DFT results

Q: What does GLLB-SC give for Ge₄SnSiN₈ in #1 (remark: doubtful)?
A: The harmonic mean of the directional hole effective masses is 1.485 m_0.

Task: estimate the PET-OMat-S (machine-learned potential) result for FeAl₃Co₄ in #229.
Answer: cell volume per atom 11.5 Å³ per atom

Q: What does r2SCAN give for the (010) surface of NbTi₅ in #8 (8.5-Å-thick slab)?
A: The surface energy σ is 2.05 J/m^2.

Task: estimate the TPSS result for the point defect O_Cl (site 3 of 3) in Mn₂Rb₃Cl₇ in #139 (14.3% O substitution).
Answer: calculated widest gap in the density of states around EF 0.207 eV and calculated HOMO-LUMO gap 0.000 eV

Q: What does HSE06 give for the point defect Sb_Mg in periclase (MgO) (1 of 16 replaced)?
A: The calculated widest gap in the density of states around EF is 3.681 eV, the calculated HOMO-LUMO gap is 0.000 eV, the total magnetic moment per cell is 1 μ_B and the largest local spin magnetic moment μ_spin is 0.253 μ_B.
In the lab, undoped MgO (magnesia, Fm-3m) shows a band gap of 7.8 eV.

Task: estimate the r2SCAN result for GePb₃C₃Sn in #25.
Answer: cell volume per atom 20.7 Å³ per atom

Task: estimate the r2SCAN result for a sheet of BP in P63/mmc (2 layers).
Answer: electron affinity 4.78 eV

Q: What does PBE give for ordered Hg₀.₆Zn₀.₄Te in #44?
A: The cell volume per atom is 33.7 Å³ per atom.

Q: What does PET-OMat-S (machine-learned potential) give for the (001) surface of MnGe in #198 (4.8-Å-thick slab)?
A: The surface energy σ is 1.12 J/m^2.

Q: What does PBE give for ordered Sc₀.₅Al₀.₅N in #59 (remark: doubtful: it includes the strain energy of another functional's geometry)?
A: The E_f is -1.46 eV per atom.

Task: estimate the r2SCAN result for NbTiO₄ in #22.
Answer: largest local spin magnetic moment μ_spin 0.372 μ_B

Task: estimate the MACE-MPA-0 (machine-learned potential) result for the (11-20) surface of GaAlNAs in P3m1 (5.4 Å film).
Answer: surface energy σ 0.44 J/m^2

Task: estimate the PBEsol result for MnP-type CrAs.
Answer: DOS within ~0.2 eV of EF 0.719 states/eV per atom, spin polarization ratio near the Fermi energy 10.59 % and largest local spin magnetic moment μ_spin 2.259 μ_B
As measured, it has an ordered moment of 1.7 μB (MnP type, for Cr, double helical order).

Task: estimate the r2SCAN result for a (010) surface slab of ZrO₂ (thickness of about 8 Å, with substitution of the outermost Zr by Hf).
Answer: valence band maximum below the vacuum level 4.02 eV

Q: What does MS2 give for ordered Al₀.₇₅Ga₀.₂₅As in #215?
A: The cell volume per atom is 23.0 Å³ per atom.

Q: What does PBE give for the point defect Al_Sn in SnSi₅C₆ in #8 (1 of 4 replaced)?
A: The ΔE_sub is -0.91 eV.

Task: estimate the PBE+D3(BJ) result for ordered PtS₀.₅Se₁.₅ in #10.
Answer: E_f -0.39 eV per atom

Task: estimate the rigid-ion Morse (force field) result for the (100) surface of rutile GeO₂ in #136 (4.5-Å-thick slab).
Answer: surface energy σ 2.05 J/m^2

Task: estimate the PBEsol result for the (0001) surface of ilmenite-type TaLiO₃ (19.3-Å-thick slab).
Answer: valence band maximum below the vacuum level 6.78 eV

Q: What does MACE-MPA-0 (machine-learned potential) give for the (0001) surface of ilmenite-type NbLiO₃ (4.6-Å-thick slab)?
A: The surface energy σ is 0.36 J/m^2.

Q: What does HSE06@PBE give for the (112̄0) surface of CuPt-ordered Ga₀.₅Al₀.₅As (12.1-Å-thick slab)?
A: The valence band maximum below the vacuum level is 5.49 eV.

Task: estimate the HSE06@PBE result for CuPt-ordered GaP₀.₅As₀.₅.
Answer: calculated energy band gap 1.80 eV
In experiments on GaP0.5As0.5 (alloy, F-43m), the band gap is 2.05 eV.

Task: estimate the PBEsol result for the (001) surface of Ta₂HfGe₆ in #21 (6.8-Å-thick slab).
Answer: surface energy σ 2.12 J/m^2

Q: What does PBE+D3(BJ) give for the (11-20) surface of GaAlNP in R3m (5.3 Å film) (remark: doubtful: it includes the strain energy of another functional's geometry)?
A: The surface energy σ is 1.10 J/m^2.